DFT results

1. LiSnBr3 (0 1 0) surface (space group P2_1/m), thickness t = 8.6 Å: PET-OMat-S (machine-learned potential) specific surface energy 0.08 J/m²
2. Ca3PdIn3Sn2 (10-10) surface (space group P-62m), thickness t = 13.1 Å: PBEsol specific surface energy 0.81 J/m²
3. CsGaP (1 0 0) surface (space group Immm), thickness t = 3.8 Å: PBEsol specific surface energy 0.51 J/m²
4. Mg2Pd4Sn3 (0 0 1) surface (space group C2/m), thickness t = 9.1 Å: r2SCAN specific surface energy 0.83 J/m²
5. Fe (0001) surface (space group R-3m), thickness t = 3.9 Å: EAM (force field) specific surface energy 1.42 J/m²; vs observed: Fe (α (bcc), Im-3m): mean surface energy = 2.2 J/m²
6. Ta5Ru (space group Cmmm), (010) surface, 13.7 Å film: PET-MAD-S 1.6 (machine-learned potential) specific surface energy 2.90 J/m²
7. CaLa2Ni4Ga2 (0 1 0) surface (space group C2/m), thickness t = 8.3 Å: PBEsol specific surface energy 1.33 J/m²
8. ZnBi2O6 (11-20) surface (space group P-31m), thickness t = 8.2 Å: LDA (remark: doubtful: it includes the strain energy of another functional's geometry) specific surface energy 1.08 J/m²
9. Zr2TiN (space group P63/mmc), (11-20) surface, 7.9 Å film: LDA (remark: doubtful: it includes the strain energy of another functional's geometry) specific surface energy 2.14 J/m²
10. Sc5SnTe5 (space group C2/m), (100) surface, 18.4 Å film: r²SCAN+SOC (remark: doubtful: it includes the strain energy of another functional's geometry) specific surface energy 1.01 J/m²
11. ZrNiSi (0 0 1) surface (space group I4/mmm), thickness t = 19.4 Å: r2SCAN specific surface energy 1.85 J/m²
12. Fr2Ni3S4 (1 1 0) surface (space group Fmmm), thickness t = 5.1 Å: r²SCAN+rVV10 (remark: doubtful: it includes the strain energy of another functional's geometry) specific surface energy 0.76 J/m²
13. ScCoGe (10-10) surface (space group P-62m), thickness t = 5.5 Å: MACE-MPA-0 (machine-learned potential) specific surface energy 1.86 J/m²
14. CaTlSbCl6 (11-20) surface (space group P312), thickness t = 10.5 Å: mBEEF (remark: doubtful: it includes the strain energy of another functional's geometry) specific surface energy 0.21 J/m²
15. Mn3Ga2Al2 (1 0 0) surface (space group C2/m), thickness t = 12.1 Å: HISS (remark: doubtful: it includes the strain energy of another functional's geometry) specific surface energy 1.25 J/m²
16. Hf3Zr2C5 (1 1 0) surface (space group I4/mmm), thickness t = 6.9 Å: r2SCAN specific surface energy 1.83 J/m²
17. CdZnS2 (1 1 0) surface (space group I-42d), thickness t = 6.0 Å: vdW-DF-cx (remark: doubtful: it includes the strain energy of another functional's geometry) specific surface energy 0.69 J/m²
18. Y2IrNi (space group Fm-3m), (110) surface, 7.1 Å film: MACE-MPA-0 (machine-learned potential) specific surface energy 1.09 J/m²
19. Ag2GeSTe2 (0 1 0) surface (space group Cmc2_1), thickness t = 10.9 Å: r2SCAN specific surface energy 0.21 J/m²
20. Ca3N2 (11-20) surface (space group P-3m1), thickness t = 11.5 Å: r2SCAN specific surface energy 1.14 J/m²
21. MgLa2P2 (1 0 0) surface (space group P4/mbm), thickness t = 11.5 Å: SevenNet-l3i5 (machine-learned potential) specific surface energy 1.11 J/m²
22. Mo4Cr3 (1 0 0) surface (space group I4/mmm), thickness t = 4.5 Å: LDA (remark: doubtful: it includes the strain energy of another functional's geometry) specific surface energy 3.61 J/m²
23. Sc2HfIr3 (1 1 0) surface (space group P4/mmm), thickness t = 4.4 Å: vdW-DF3-opt2 (remark: doubtful: it includes the strain energy of another functional's geometry) specific surface energy 1.92 J/m²
24. Sr4RhAg (0 0 1) surface (space group C2/c), thickness t = 11.5 Å: r²SCAN+D3(BJ)-ATM specific surface energy 0.61 J/m²
25. Nb5GaSn2 (0 0 1) surface (space group C2/c), thickness t = 11.5 Å: PET-MAD-S 1.6 (machine-learned potential) specific surface energy 1.98 J/m²
26. Hf3ZrC2N2 (space group C2/m), (010) surface, 6.5 Å film: PET-OMAD-S (machine-learned potential) specific surface energy 3.21 J/m²
27. SrNbIr (space group P4/nmm), (100) surface, 9.1 Å film: r²SCAN+D3(BJ) specific surface energy 1.62 J/m²
28. YNi4GaAl2 (11-20) surface (space group R-3m), thickness t = 6.0 Å: LDA (remark: doubtful: it includes the strain energy of another functional's geometry) specific surface energy 1.91 J/m²
29. BaCoO3 (1 0 0) surface (space group Cmcm), thickness t = 11.4 Å: vdW-DF-C09 (remark: doubtful: it includes the strain energy of another functional's geometry) specific surface energy 0.84 J/m²
30. PtCu3 (space group Pm-3m), (111) surface, 6.4 Å film: PET-MAD-S 1.6 (machine-learned potential) specific surface energy 1.71 J/m²
31. PdAg5 (1 0 0) surface (space group Cmmm), thickness t = 6.1 Å: r2SCAN specific surface energy 1.14 J/m²
32. Ti3MoN2 (1 0 0) surface (space group C2/m), thickness t = 12.7 Å: HISS (remark: doubtful: it includes the strain energy of another functional's geometry) specific surface energy 1.85 J/m²